Computed values

DFT-LDA run on Fe2MnNi4Pt (space group P4/mmm) finished: net magnetic moment μ = 1.2 μB/atom
r2SCAN meta-GGA run on Mn2AlGa (space group P4/mmm), on the lattice of Mn2CuGa finished: net magnetic moment μ = 1.4 μB/atom
DFT (PBEsol) run on CuGd2O4 (space group I4/mmm), -1.6% axial strain in the [100] direction finished: net magnetic moment μ = 2.0 μB/atom
WC run on Au4In3Mn (space group I4/mmm) finished: net magnetic moment μ = 0.5 μB/atom
WC run on AgCo (space group P4/mmm) finished: net magnetic moment μ = 0.9 μB/atom
DFT-LDA run on Ca6O7SV (space group F-43m) finished: net magnetic moment μ = 0.1 μB/atom
r2SCAN meta-GGA run on MgZnPbMnO6 (space group R3) finished: net magnetic moment μ = 0.3 μB/atom
DFT-LDA run on NiTi (space group P31m), at p = 8 GPa finished: net magnetic moment μ = 0.0 μB/atom
DFT (PBEsol) run on rhombohedral FeLaO3, ε = +2% along [11-20], all other strain components zero (remark: doubtful: the cells may differ in a second way, such as a distortion that only some of them made, so their differences needn't come from the stated change) finished: net magnetic moment μ = 0.6 μB/atom; vs observed: unstrained FeLaO3 (orthorhombic perovskite, Pnma): saturation moment per atom 0.0088 μB (single crystal, in a saturating field, weak ferromagnetic moment of canted antiferromagnet)
r2SCAN meta-GGA run on AgO6OsTa (space group P312), under biaxial strain of -2% in the (0001) plane finished: net magnetic moment μ = 0.2 μB/atom
r2SCAN meta-GGA run on Hf2IrO8Ti (space group C2/m) finished: net magnetic moment μ = 0.1 μB/atom
HSE06 hybrid DFT run on Cl5MnSc (space group C2/c), moments aligned in the same direction finished: net magnetic moment μ = 0.7 μB/atom
DFT (PBEsol) run on Ag3Al4Co6Rh3 (space group Cm) finished: net magnetic moment μ = 0.6 μB/atom
r2SCAN meta-GGA run on CuRhF6 (space group P-3) (remark: doubtful: the run may have ended in a false, metastable or unconverged electronic or spin state) finished: net magnetic moment μ = 0.2 μB/atom
TM run on CoPd7 (space group Fm-3m) finished: net magnetic moment μ = 0.6 μB/atom
DFT (PBEsol) run on Fe6NO (space group R-3) finished: net magnetic moment μ = 1.5 μB/atom